Computed values

C6H22F4N2Sn [P-1]
functional: rVV10
remark: doubtful
harmonic average of the effective mass of holes over crystal directions: 5.640 mₑ

BaSrPCl [R3m]
functional: TM
remark: doubtful
harmonic average of the effective mass of holes over crystal directions: 0.920 mₑ

C14H4Se12 [P-1], with the lattice vectors of C14H4S12
functional: r2SCAN+D3(BJ)
harmonic average of the effective mass of holes over crystal directions: 1.173 mₑ

Ni2Se3 (nickel selenide) [Cmcm]
functional: r2SCAN+rVV10
remark: doubtful
harmonic average of the effective mass of holes over crystal directions: 2.619 mₑ

Sc2VAsO8 [I-4], +2% uniaxial strain along [001]
functional: LDA
remark: doubtful
harmonic average of the effective mass of holes over crystal directions: 2.528 mₑ

ScInBr6 [Fm-3m]
functional: PBEsol+SOC
harmonic average of the effective mass of holes over crystal directions: 1.110 mₑ

ordered In0.125Ga0.375Al0.5N [P3m1], under uniaxial strain of +2.25% in the [0001] direction, other dimensions fixed
functional: r²SCAN
harmonic average of the effective mass of holes over crystal directions: 0.778 mₑ
energy relative to the unstrained structure: 6.849 meV atom⁻¹
stress along the uniaxial loading direction (positive for tension): 8.619 GPa

ZnGaF5 (zinc gallium fluoride) [Immm], +3% [100] uniaxial strain
functional: PBEsol+D3(BJ)
remark: doubtful
harmonic average of the effective mass of holes over crystal directions: 3.073 mₑ

C6H11F6N2P [P2_1/c], P = 2 GPa
functional: LDA
remark: doubtful
harmonic average of the effective mass of holes over crystal directions: 6.192 mₑ

MnZnF4 (manganese zinc fluoride) [Pnc2]
functional: PBEsol
remark: not the ground state; doubtful
harmonic average of the effective mass of holes over crystal directions: 3.276 mₑ

MgZn3Se2Te2 [Cmm2]
functional: PBEsol
harmonic average of the effective mass of holes over crystal directions: 0.239 mₑ
median photon energy of the optical transitions: 4.779 eV

Sr4SbNBr2 [P2_1/m]
functional: PBEsol
harmonic average of the effective mass of holes over crystal directions: 0.341 mₑ

CsKSF6 [P312]
functional: PBEsol
remark: doubtful
harmonic average of the effective mass of holes over crystal directions: 4.047 mₑ

BiNbO4 (bismuth niobate) [P-1], (010) biaxial strain, ε∥ = +1%, ε⊥ = 0
functional: r²SCAN
remark: doubtful
harmonic average of the effective mass of holes over crystal directions: 1.355 mₑ

MnPbF6 [P-1], on the lattice of MnSnF6
functional: HSE06
harmonic average of the effective mass of holes over crystal directions: 1.216 mₑ
largest single-site spin moment (m_max): 2.665 μ_B

K2SnBr6 (potassium hexabromostannate) [I4/m]
functional: r²SCAN
remark: doubtful
harmonic average of the effective mass of holes over crystal directions: 1.560 mₑ

Sr2TaNbN2O4 [P4cc], at 2.5 GPa
functional: mTASK
harmonic average of the effective mass of holes over crystal directions: 0.483 mₑ

ordered Cd0.4Zn0.6Te [I-4m2]
functional: r²SCAN
harmonic average of the effective mass of holes over crystal directions: 0.226 mₑ

SnHg3S4 (tin mercury sulfide) [P-43m], +1% biaxial strain parallel to (001)
functional: r²SCAN
remark: doubtful
harmonic average of the effective mass of holes over crystal directions: 0.992 mₑ

ordered Mo0.5W0.5O3 [P4mm], -0.8% [110] uniaxial strain
functional: PBEsol
remark: doubtful: two programs disagree under PBEsol
harmonic average of the effective mass of holes over crystal directions: 2.097 mₑ

La3CuSnSe7 (lanthanum copper tin selenide) [P6_3]
functional: PBEsol
harmonic average of the effective mass of holes over crystal directions: 0.424 mₑ

Cs2ZrClBr5 [I4mm]
functional: OFR2
remark: doubtful
harmonic average of the effective mass of holes over crystal directions: 1.260 mₑ

In4Ga2Se5S [P3m1], at 8 GPa
functional: r2SCAN+D3(BJ)
harmonic average of the effective mass of holes over crystal directions: 0.293 mₑ

NaScO2 (sodium scandium oxide) [R-3m], with the lattice vectors of NaYbO2
functional: r2SCAN+rVV10
harmonic average of the effective mass of holes over crystal directions: 2.271 mₑ

Pb2GeO4 (lead orthogermanate) [I4/mmm], P = 16 GPa
functional: PBEsol
harmonic average of the effective mass of holes over crystal directions: 0.522 mₑ

HgN6 [P21/c]
functional: rev-vdW-DF2
harmonic average of the effective mass of holes over crystal directions: 2.401 mₑ

C4H6N6O3 [C2/c]
functional: rVV10
remark: doubtful
harmonic average of the effective mass of holes over crystal directions: 4.382 mₑ

CaTiF6 (calcium hexafluorotitanate) [Fm-3m]
functional: GLLB-SC
remark: doubtful
harmonic average of the effective mass of holes over crystal directions: 1.884 mₑ

Zr2Pd2InBi intermetallic [I-42d]
functional: mBEEF
harmonic average of the effective mass of holes over crystal directions: 0.574 mₑ

F (fluorine) [R-3m]
functional: vdW-DF2
remark: doubtful
harmonic average of the effective mass of holes over crystal directions: 3.423 mₑ

NbNO5 [P4/nmm]
functional: r²SCAN
harmonic average of the effective mass of holes over crystal directions: 2.114 mₑ
Hill-averaged shear modulus GH: 77.17 GPa
E_VRH: 196.9 GPa
second-order elastic constant C11: 398.3 GPa
second-order elastic constant C12: 93.71 GPa

CsScH2P2O8 [P2_1/c], +3% [100] uniaxial strain
functional: vdW-DF-C09
harmonic average of the effective mass of holes over crystal directions: 4.292 mₑ